Calculated properties

* Ba2Cd2Cu2S5 (C2/m): PBEsol+D3(BJ) formation energy per atom -1.24 eV atom⁻¹